| formula | space group | functional | lowest optical phonon at the zone centre (negative if imaginary) [cm⁻¹] |
|---|---|---|---|
| Ti4CN3 | P4/mmm | PET-OMAD-S (machine-learned potential) | 190.3 |